Relaxed structures from a DFT study of a neutral Te atom on Si's site in clean Si(001)-2×1, strained by +1.5% in its plane

They can include metastable forms and reference structures, such as a clean host or a free molecule. Learned potentials proposed many of the starting structures, and made any amorphous part.

A slab (H32Si223Te), relaxed in r2SCAN+rVV10 with the first 64 atoms held:
256
Lattice="15.6054 0 0 0 15.6054 0 0 0 30" pbc="T T F"
H 1.144 1.951 6
H 2.758 1.951 6
H 5.045 1.951 6
H 6.659 1.951 6
H 8.946 1.951 6
H 10.56 1.951 6
H 12.848 1.951 6
H 14.462 1.951 6
H 1.144 5.852 6
H 2.758 5.852 6
H 5.045 5.852 6
H 6.659 5.852 6
H 8.946 5.852 6
H 10.56 5.852 6
H 12.848 5.852 6
H 14.462 5.852 6
H 1.144 9.753 6
H 2.758 9.753 6
H 5.045 9.753 6
H 6.659 9.753 6
H 8.946 9.753 6
H 10.56 9.753 6
H 12.848 9.753 6
H 14.462 9.753 6
H 1.144 13.655 6
H 2.758 13.655 6
H 5.045 13.655 6
H 6.659 13.655 6
H 8.946 13.655 6
H 10.56 13.655 6
H 12.848 13.655 6
H 14.462 13.655 6
Si 0 1.951 6.955
Si 3.901 1.951 6.955
Si 7.803 1.951 6.955
Si 11.704 1.951 6.955
Si 0 5.852 6.955
Si 3.901 5.852 6.955
Si 7.803 5.852 6.955
Si 11.704 5.852 6.955
Si 0 9.753 6.955
Si 3.901 9.753 6.955
Si 7.803 9.753 6.955
Si 11.704 9.753 6.955
Si 0 13.655 6.955
Si 3.901 13.655 6.955
Si 7.803 13.655 6.955
Si 11.704 13.655 6.955
Si 0 0 8.3
Si 3.901 0 8.3
Si 7.803 0 8.3
Si 11.704 0 8.3
Si 0 3.901 8.3
Si 3.901 3.901 8.3
Si 7.803 3.901 8.3
Si 11.704 3.901 8.3
Si 0 7.803 8.3
Si 3.901 7.803 8.3
Si 7.803 7.803 8.3
Si 11.704 7.803 8.3
Si 0 11.704 8.3
Si 3.901 11.704 8.3
Si 7.803 11.704 8.3
Si 11.704 11.704 8.3
Si 1.95 0 9.638
Si 5.852 0 9.647
Si 9.753 0 9.639
Si 13.654 0 9.647
Si 1.951 3.901 9.639
Si 5.852 3.901 9.647
Si 9.754 3.901 9.639
Si 13.655 3.901 9.647
Si 1.95 7.803 9.637
Si 5.852 7.803 9.646
Si 9.753 7.803 9.638
Si 13.654 7.803 9.646
Si 1.951 11.704 9.639
Si 5.852 11.704 9.647
Si 9.754 11.704 9.639
Si 13.655 11.704 9.647
Si 1.95 1.949 10.979
Si 5.853 1.95 10.994
Si 9.754 1.95 10.979
Si 13.654 1.95 10.994
Si 1.95 5.854 10.977
Si 5.852 5.853 10.992
Si 9.754 5.853 10.978
Si 13.655 5.853 10.992
Si 1.951 9.752 10.977
Si 5.852 9.753 10.992
Si 9.754 9.753 10.978
Si 13.655 9.753 10.992
Si 1.95 13.656 10.979
Si 5.853 13.655 10.994
Si 9.754 13.655 10.979
Si 13.654 13.655 10.994
Si 0.008 1.949 12.33
Si 3.892 1.949 12.329
Si 7.812 1.95 12.331
Si 11.695 1.95 12.331
Si 0.008 5.854 12.328
Si 3.893 5.854 12.327
Si 7.812 5.852 12.329
Si 11.696 5.854 12.329
Si 0.008 9.751 12.328
Si 3.893 9.751 12.327
Si 7.812 9.753 12.329
Si 11.696 9.752 12.328
Si 0.008 13.656 12.33
Si 3.892 13.657 12.329
Si 7.812 13.655 12.331
Si 11.695 13.656 12.331
Si 0.013 0 13.677
Si 3.893 0 13.677
Si 7.82 0 13.677
Si 11.694 0 13.679
Si 0.012 3.903 13.668
Si 3.884 3.903 13.666
Si 7.812 3.902 13.673
Si 11.689 3.903 13.671
Si 0.013 7.802 13.675
Si 3.892 7.803 13.675
Si 7.818 7.802 13.673
Si 11.696 7.803 13.675
Si 0.013 11.702 13.668
Si 3.884 11.703 13.666
Si 7.812 11.702 13.673
Si 11.689 11.703 13.671
Si 1.953 0 15.047
Si 5.858 0 14.994
Si 13.657 0 14.999
Si 1.949 3.903 15.04
Si 5.844 3.901 14.982
Si 9.751 3.902 15.044
Si 13.654 3.902 14.981
Si 1.953 7.803 15.045
Si 5.858 7.803 14.991
Si 9.757 7.803 15.045
Si 13.657 7.803 14.996
Si 1.949 11.702 15.04
Si 5.844 11.704 14.982
Si 9.751 11.703 15.044
Si 13.654 11.703 14.981
Si 9.757 0 15.052
Si 5.85 1.957 16.32
Si 13.657 1.961 16.322
Si 5.848 5.847 16.318
Si 13.658 5.845 16.322
Si 5.849 9.758 16.318
Si 13.659 9.76 16.322
Si 5.85 13.648 16.32
Si 13.658 13.644 16.321
Si 1.953 1.956 16.397
Si 9.754 1.957 16.404
Si 1.952 5.852 16.399
Si 9.753 5.853 16.401
Si 1.952 9.754 16.399
Si 9.753 9.752 16.401
Si 1.953 13.649 16.397
Si 9.754 13.649 16.404
Si 3.942 1.954 17.703
Si 7.758 1.964 17.703
Si 11.749 1.966 17.704
Si 15.568 1.959 17.702
Si 7.759 5.836 17.701
Si 11.745 5.836 17.706
Si 15.567 5.847 17.705
Si 3.943 5.851 17.705
Si 3.943 9.753 17.705
Si 7.759 9.77 17.701
Si 11.746 9.77 17.705
Si 15.567 9.758 17.705
Si 7.758 13.642 17.703
Si 11.749 13.639 17.704
Si 15.568 13.646 17.702
Si 3.942 13.651 17.703
Si 3.936 0 19.039
Si 7.714 0 19.022
Si 11.765 0 19.018
Si 15.542 0 19.028
Si 3.984 3.904 19.049
Si 3.938 7.802 19.048
Si 7.655 7.803 18.998
Si 11.813 7.803 19.003
Si 15.537 7.803 19.038
Si 3.984 11.701 19.049
Si 7.759 3.906 19.073
Si 11.779 3.907 19.082
Si 15.574 3.904 19.06
Si 7.759 11.7 19.073
Si 11.779 11.698 19.081
Si 15.574 11.701 19.06
Si 9.741 -0.002 20.19
Si 1.926 0 20.262
Si 9.77 3.792 20.288
Si 1.986 3.901 20.275
Si 1.927 7.802 20.267
Si 1.987 11.704 20.276
Si 9.77 11.81 20.288
Si 5.821 0 20.496
Si 13.649 0.001 20.482
Si 5.873 3.899 20.528
Si 13.684 3.901 20.53
Si 5.815 7.802 20.534
Te 9.73 7.804 20.474
Si 13.653 7.803 20.522
Si 5.874 11.706 20.529
Si 13.684 11.705 20.53
Si 9.725 1.848 21.538
Si 9.726 13.753 21.537
Si 1.956 1.947 21.58
Si 1.96 5.856 21.58
Si 1.959 9.748 21.581
Si 1.957 13.66 21.581
Si 5.854 1.938 21.896
Si 13.68 1.932 21.888
Si 5.856 5.848 21.923
Si 13.689 5.856 21.915
Si 5.856 9.757 21.922
Si 13.691 9.75 21.915
Si 5.854 13.667 21.896
Si 13.679 13.675 21.888
Si 9.739 5.166 22.137
Si 9.741 10.431 22.133
Si 11.58 1.941 23.031
Si 11.58 13.663 23.032
Si 0.133 1.841 23.121
Si 7.936 1.813 23.069
Si 3.788 2.041 23.111
Si 3.781 5.755 23.119
Si 0.149 5.962 23.126
Si 0.148 9.644 23.126
Si 3.78 9.849 23.119
Si 3.789 13.562 23.114
Si 0.132 13.765 23.121
Si 7.936 13.792 23.068
Si 11.694 5.903 23.237
Si 11.696 9.703 23.241
Si 7.844 5.997 23.258
Si 7.844 9.607 23.258
Si 2.908 -0.001 23.849
Si 1.002 3.897 23.839
Si 1.001 11.708 23.84
Si 10.614 0 23.863
Si 2.909 7.802 23.854
Si 8.553 3.893 23.98
Si 8.555 11.711 23.975
Si 10.851 3.9 24.133
Si 10.721 7.803 24.066
Si 10.852 11.706 24.135
Si 0.681 0 24.543
Si 3.224 3.895 24.511
Si 3.225 11.709 24.513
Si 8.389 -0.001 24.573
Si 0.683 7.803 24.555
Si 8.452 7.803 24.666

A slab (H32Si223Te), relaxed in r2SCAN+rVV10 with the first 64 atoms held:
256
Lattice="15.6054 0 0 0 15.6054 0 0 0 30" pbc="T T F"
H 1.144 1.951 6
H 2.758 1.951 6
H 5.045 1.951 6
H 6.659 1.951 6
H 8.946 1.951 6
H 10.56 1.951 6
H 12.848 1.951 6
H 14.462 1.951 6
H 1.144 5.852 6
H 2.758 5.852 6
H 5.045 5.852 6
H 6.659 5.852 6
H 8.946 5.852 6
H 10.56 5.852 6
H 12.848 5.852 6
H 14.462 5.852 6
H 1.144 9.753 6
H 2.758 9.753 6
H 5.045 9.753 6
H 6.659 9.753 6
H 8.946 9.753 6
H 10.56 9.753 6
H 12.848 9.753 6
H 14.462 9.753 6
H 1.144 13.655 6
H 2.758 13.655 6
H 5.045 13.655 6
H 6.659 13.655 6
H 8.946 13.655 6
H 10.56 13.655 6
H 12.848 13.655 6
H 14.462 13.655 6
Si 0 1.951 6.955
Si 3.901 1.951 6.955
Si 7.803 1.951 6.955
Si 11.704 1.951 6.955
Si 0 5.852 6.955
Si 3.901 5.852 6.955
Si 7.803 5.852 6.955
Si 11.704 5.852 6.955
Si 0 9.753 6.955
Si 3.901 9.753 6.955
Si 7.803 9.753 6.955
Si 11.704 9.753 6.955
Si 0 13.655 6.955
Si 3.901 13.655 6.955
Si 7.803 13.655 6.955
Si 11.704 13.655 6.955
Si 0 0 8.3
Si 3.901 0 8.3
Si 7.803 0 8.3
Si 11.704 0 8.3
Si 0 3.901 8.3
Si 3.901 3.901 8.3
Si 7.803 3.901 8.3
Si 11.704 3.901 8.3
Si 0 7.803 8.3
Si 3.901 7.803 8.3
Si 7.803 7.803 8.3
Si 11.704 7.803 8.3
Si 0 11.704 8.3
Si 3.901 11.704 8.3
Si 7.803 11.704 8.3
Si 11.704 11.704 8.3
Si 1.95 0 9.637
Si 5.852 0 9.647
Si 9.753 0 9.639
Si 13.654 0 9.647
Si 1.951 3.901 9.639
Si 5.852 3.901 9.647
Si 9.754 3.901 9.639
Si 13.655 3.901 9.647
Si 1.95 7.803 9.637
Si 5.852 7.803 9.646
Si 9.753 7.803 9.638
Si 13.655 7.803 9.645
Si 1.951 11.704 9.639
Si 5.852 11.704 9.647
Si 9.754 11.704 9.639
Si 13.655 11.704 9.647
Si 1.95 1.949 10.979
Si 9.753 1.95 10.979
Si 5.852 1.95 10.994
Si 13.655 1.95 10.994
Si 1.951 5.854 10.977
Si 5.852 5.853 10.992
Si 9.753 5.853 10.978
Si 13.655 5.853 10.992
Si 1.951 9.752 10.977
Si 5.852 9.753 10.992
Si 9.753 9.753 10.978
Si 13.655 9.753 10.992
Si 1.95 13.657 10.979
Si 5.852 13.655 10.994
Si 9.753 13.655 10.98
Si 13.655 13.655 10.994
Si 0.009 1.948 12.33
Si 3.892 1.949 12.33
Si 7.812 1.949 12.331
Si 11.695 1.949 12.331
Si 0.009 5.854 12.328
Si 3.892 5.854 12.328
Si 7.811 5.852 12.328
Si 11.696 5.853 12.328
Si 0.009 9.751 12.328
Si 3.892 9.752 12.328
Si 7.811 9.753 12.328
Si 11.696 9.753 12.328
Si 0.009 13.656 12.33
Si 3.892 13.657 12.33
Si 7.812 13.655 12.331
Si 11.695 13.656 12.331
Si 0.014 0 13.678
Si 3.891 0 13.678
Si 7.817 0 13.677
Si 11.695 0 13.678
Si 0.014 3.902 13.668
Si 3.883 3.903 13.667
Si 7.811 3.902 13.672
Si 11.69 3.903 13.67
Si 0.015 7.802 13.675
Si 3.891 7.803 13.675
Si 7.816 7.802 13.672
Si 11.697 7.803 13.674
Si 0.014 11.702 13.668
Si 3.883 11.703 13.667
Si 7.811 11.702 13.672
Si 11.69 11.703 13.67
Si 5.856 0 14.996
Si 9.757 0 15.049
Si 13.657 0 14.999
Si 1.948 3.903 15.042
Si 5.843 3.9 14.982
Si 9.751 3.902 15.041
Si 13.656 3.901 14.981
Si 1.953 7.803 15.048
Si 5.856 7.803 14.992
Si 9.757 7.803 15.041
Si 13.658 7.803 14.994
Si 1.948 11.702 15.042
Si 5.843 11.705 14.982
Si 9.751 11.703 15.041
Si 13.656 11.704 14.981
Si 1.953 0 15.05
Si 5.846 1.957 16.321
Si 13.661 1.96 16.322
Si 5.843 5.847 16.318
Si 13.664 5.845 16.32
Si 5.843 9.759 16.318
Si 13.664 9.76 16.32
Si 5.845 13.648 16.321
Si 13.661 13.645 16.322
Si 1.952 1.957 16.4
Si 9.753 1.956 16.4
Si 1.952 5.851 16.402
Si 9.753 5.853 16.397
Si 1.952 9.754 16.402
Si 9.753 9.752 16.397
Si 1.952 13.649 16.4
Si 9.753 13.649 16.4
Si 3.94 1.955 17.708
Si 7.757 1.964 17.698
Si 11.749 1.966 17.699
Si 15.569 1.959 17.707
Si 3.941 5.85 17.712
Si 7.758 5.834 17.695
Si 11.748 5.834 17.697
Si 15.568 5.848 17.71
Si 3.941 9.755 17.712
Si 7.758 9.772 17.695
Si 11.748 9.771 17.696
Si 15.568 9.758 17.711
Si 3.939 13.649 17.709
Si 7.757 13.642 17.698
Si 11.749 13.639 17.699
Si 15.569 13.647 17.707
Si 3.93 0 19.042
Si 7.709 0 19.018
Si 11.771 0 19.013
Si 15.553 0 19.036
Si 7.64 7.803 18.987
Si 11.829 7.803 18.989
Si 15.549 7.803 19.047
Si 3.97 3.903 19.06
Si 7.752 3.905 19.07
Si 11.784 3.907 19.074
Si 15.578 3.905 19.063
Si 3.931 7.803 19.052
Si 3.97 11.701 19.06
Si 7.752 11.701 19.07
Si 11.784 11.697 19.074
Si 15.578 11.701 19.063
Si 9.741 -0.001 20.176
Si 1.932 0 20.283
Si 9.771 3.799 20.274
Si 1.977 3.901 20.298
Si 1.932 7.802 20.291
Si 1.977 11.704 20.299
Si 9.771 11.803 20.274
Te 9.73 7.804 20.439
Si 5.819 0 20.492
Si 13.652 0 20.48
Si 5.867 3.898 20.529
Si 13.684 3.9 20.525
Si 5.81 7.803 20.532
Si 13.657 7.803 20.522
Si 5.868 11.707 20.529
Si 13.684 11.706 20.525
Si 9.722 1.853 21.524
Si 9.722 13.75 21.523
Si 1.956 1.945 21.596
Si 1.958 5.855 21.597
Si 1.956 9.75 21.597
Si 1.955 13.661 21.597
Si 5.838 1.934 21.895
Si 13.695 1.934 21.884
Si 5.838 5.851 21.92
Si 13.701 5.852 21.913
Si 5.838 9.754 21.921
Si 13.701 9.754 21.913
Si 5.838 13.672 21.895
Si 13.694 13.672 21.884
Si 9.735 5.193 22.115
Si 9.736 10.408 22.114
Si 11.588 1.94 23.019
Si 11.587 13.664 23.019
Si 0.137 1.844 23.13
Si 7.929 1.811 23.057
Si 3.781 2.038 23.123
Si 3.773 5.76 23.132
Si 0.15 5.958 23.137
Si 0.149 9.647 23.137
Si 3.772 9.846 23.131
Si 3.781 13.568 23.124
Si 0.136 13.762 23.13
Si 7.929 13.793 23.056
Si 11.693 5.895 23.228
Si 11.694 9.71 23.23
Si 7.832 6.005 23.254
Si 7.832 9.599 23.255
Si 2.909 0 23.843
Si 10.596 0 23.843
Si 0.997 3.897 23.829
Si 2.907 7.803 23.847
Si 0.995 11.708 23.829
Si 8.547 3.898 23.971
Si 8.548 11.706 23.969
Si 10.832 3.899 24.084
Si 10.71 7.803 24.103
Si 10.833 11.706 24.086
Si 3.221 3.895 24.522
Si 3.219 11.71 24.521
Si 0.682 0 24.551
Si 8.381 -0.001 24.561
Si 0.682 7.803 24.564
Si 8.415 7.802 24.684

A slab (H32Si223Te), relaxed in r2SCAN+rVV10 with the first 64 atoms held:
256
Lattice="15.6054 0 0 0 15.6054 0 0 0 30" pbc="T T F"
H 1.144 1.951 6
H 2.758 1.951 6
H 5.045 1.951 6
H 6.659 1.951 6
H 8.946 1.951 6
H 10.56 1.951 6
H 12.848 1.951 6
H 14.462 1.951 6
H 1.144 5.852 6
H 2.758 5.852 6
H 5.045 5.852 6
H 6.659 5.852 6
H 8.946 5.852 6
H 10.56 5.852 6
H 12.848 5.852 6
H 14.462 5.852 6
H 1.144 9.753 6
H 2.758 9.753 6
H 5.045 9.753 6
H 6.659 9.753 6
H 8.946 9.753 6
H 10.56 9.753 6
H 12.848 9.753 6
H 14.462 9.753 6
H 1.144 13.655 6
H 2.758 13.655 6
H 5.045 13.655 6
H 6.659 13.655 6
H 8.946 13.655 6
H 10.56 13.655 6
H 12.848 13.655 6
H 14.462 13.655 6
Si 0 1.951 6.955
Si 3.901 1.951 6.955
Si 7.803 1.951 6.955
Si 11.704 1.951 6.955
Si 0 5.852 6.955
Si 3.901 5.852 6.955
Si 7.803 5.852 6.955
Si 11.704 5.852 6.955
Si 0 9.753 6.955
Si 3.901 9.753 6.955
Si 7.803 9.753 6.955
Si 11.704 9.753 6.955
Si 0 13.655 6.955
Si 3.901 13.655 6.955
Si 7.803 13.655 6.955
Si 11.704 13.655 6.955
Si 0 0 8.3
Si 3.901 0 8.3
Si 7.803 0 8.3
Si 11.704 0 8.3
Si 0 3.901 8.3
Si 3.901 3.901 8.3
Si 7.803 3.901 8.3
Si 11.704 3.901 8.3
Si 0 7.803 8.3
Si 3.901 7.803 8.3
Si 7.803 7.803 8.3
Si 11.704 7.803 8.3
Si 0 11.704 8.3
Si 3.901 11.704 8.3
Si 7.803 11.704 8.3
Si 11.704 11.704 8.3
Si 1.951 0 9.638
Si 5.852 0 9.647
Si 9.753 0 9.639
Si 13.654 0 9.647
Si 1.951 3.901 9.639
Si 5.852 3.901 9.647
Si 9.753 3.901 9.639
Si 13.654 3.901 9.647
Si 1.951 7.803 9.637
Si 5.852 7.803 9.646
Si 9.754 7.803 9.638
Si 13.654 7.803 9.646
Si 1.951 11.704 9.639
Si 5.852 11.704 9.647
Si 9.753 11.704 9.639
Si 13.654 11.704 9.647
Si 1.951 1.949 10.979
Si 13.654 1.95 10.994
Si 5.852 1.95 10.994
Si 9.753 1.95 10.979
Si 1.951 5.854 10.977
Si 5.852 5.853 10.992
Si 9.753 5.853 10.978
Si 13.654 5.853 10.992
Si 1.951 9.752 10.978
Si 5.852 9.753 10.992
Si 9.753 9.753 10.978
Si 13.654 9.753 10.992
Si 1.951 13.656 10.979
Si 5.852 13.655 10.994
Si 9.753 13.655 10.979
Si 13.654 13.655 10.994
Si 0.009 1.948 12.329
Si 3.893 1.949 12.33
Si 7.812 1.949 12.331
Si 11.695 1.95 12.331
Si 0.009 5.854 12.327
Si 3.893 5.854 12.328
Si 7.811 5.853 12.329
Si 11.695 5.853 12.329
Si 0.008 9.751 12.327
Si 3.893 9.752 12.328
Si 7.811 9.752 12.329
Si 11.695 9.753 12.329
Si 0.009 13.656 12.329
Si 3.893 13.656 12.33
Si 7.812 13.656 12.331
Si 11.694 13.655 12.331
Si 0.009 0 13.678
Si 3.888 0 13.678
Si 7.813 0 13.679
Si 11.687 0 13.677
Si 0.017 3.902 13.666
Si 3.888 3.904 13.669
Si 7.818 3.903 13.671
Si 11.695 3.903 13.673
Si 0.009 7.802 13.675
Si 3.887 7.803 13.676
Si 7.811 7.802 13.675
Si 11.689 7.803 13.673
Si 0.017 11.703 13.667
Si 3.888 11.703 13.669
Si 7.818 11.702 13.671
Si 11.695 11.703 13.673
Si 1.948 0 15.048
Si 5.85 0 14.999
Si 13.648 0 14.994
Si 1.952 3.904 15.04
Si 5.852 3.902 14.982
Si 9.756 3.902 15.044
Si 13.663 3.901 14.983
Si 1.948 7.803 15.045
Si 5.85 7.803 14.996
Si 9.75 7.803 15.045
Si 13.649 7.802 14.992
Si 1.952 11.702 15.04
Si 5.852 11.703 14.981
Si 9.756 11.703 15.044
Si 13.663 11.704 14.983
Si 9.75 0 15.052
Si 5.849 1.961 16.322
Si 13.657 1.956 16.32
Si 5.848 5.846 16.322
Si 13.658 5.847 16.318
Si 5.849 9.761 16.322
Si 13.658 9.758 16.319
Si 5.849 13.644 16.322
Si 13.656 13.648 16.32
Si 1.948 1.957 16.398
Si 9.754 1.956 16.404
Si 1.948 5.852 16.4
Si 9.754 5.853 16.402
Si 1.948 9.754 16.399
Si 9.754 9.752 16.401
Si 1.948 13.649 16.398
Si 9.753 13.649 16.404
Si 3.939 1.959 17.702
Si 7.758 1.967 17.704
Si 11.749 1.963 17.703
Si 15.564 1.954 17.704
Si 3.939 5.847 17.705
Si 7.761 5.837 17.706
Si 11.748 5.835 17.702
Si 15.563 5.852 17.706
Si 3.939 9.758 17.704
Si 7.761 9.77 17.706
Si 11.747 9.769 17.702
Si 15.563 9.754 17.706
Si 3.939 13.646 17.702
Si 7.758 13.64 17.705
Si 11.748 13.641 17.704
Si 15.564 13.651 17.703
Si 3.965 0 19.028
Si 7.742 0.001 19.018
Si 11.792 0 19.023
Si 15.569 0 19.041
Si 3.969 7.803 19.038
Si 7.694 7.803 19.004
Si 11.85 7.802 19
Si 15.566 7.803 19.05
Si 3.933 3.904 19.059
Si 7.728 3.908 19.082
Si 11.748 3.905 19.074
Si 15.521 3.904 19.051
Si 3.933 11.701 19.059
Si 7.727 11.699 19.082
Si 11.747 11.699 19.074
Si 15.521 11.701 19.05
Si 9.765 0.003 20.191
Si 1.975 -0.001 20.262
Si 9.738 3.796 20.29
Si 1.915 3.901 20.274
Si 1.973 7.803 20.267
Si 1.915 11.703 20.274
Si 9.736 11.814 20.29
Si 5.858 -0.001 20.481
Si 13.684 0 20.499
Si 5.823 3.9 20.529
Si 13.632 3.899 20.532
Si 5.853 7.803 20.522
Te 9.776 7.804 20.475
Si 13.69 7.803 20.537
Si 5.822 11.705 20.529
Si 13.632 11.707 20.531
Si 9.781 1.853 21.538
Si 9.78 13.758 21.538
Si 1.945 1.945 21.58
Si 1.944 5.856 21.579
Si 1.939 9.749 21.58
Si 1.945 13.657 21.579
Si 5.828 1.931 21.887
Si 13.651 1.938 21.899
Si 13.65 5.848 21.926
Si 5.816 5.855 21.914
Si 5.815 9.75 21.915
Si 13.648 9.758 21.925
Si 5.825 13.673 21.887
Si 13.649 13.668 21.899
Si 9.768 5.176 22.134
Si 9.762 10.444 22.141
Si 7.926 1.945 23.033
Si 7.924 13.667 23.032
Si 3.769 1.842 23.12
Si 11.569 1.812 23.072
Si 0.113 2.043 23.113
Si 0.123 5.755 23.117
Si 3.754 5.96 23.126
Si 3.751 9.644 23.126
Si 0.119 9.849 23.119
Si 0.113 13.564 23.109
Si 3.768 13.763 23.12
Si 11.567 13.794 23.072
Si 7.811 5.904 23.239
Si 7.807 9.704 23.241
Si 11.662 5.999 23.263
Si 11.658 9.611 23.259
Si 0.992 0.001 23.849
Si 2.901 3.897 23.843
Si 2.9 11.708 23.842
Si 8.888 0.002 23.865
Si 0.991 7.801 23.855
Si 10.95 3.895 23.974
Si 10.948 11.714 23.984
Si 8.653 3.902 24.134
Si 8.775 7.805 24.075
Si 8.65 11.708 24.133
Si 3.219 0 24.539
Si 0.676 3.897 24.512
Si 0.676 11.711 24.507
Si 11.112 0.001 24.577
Si 3.217 7.802 24.552
Si 11.047 7.806 24.664
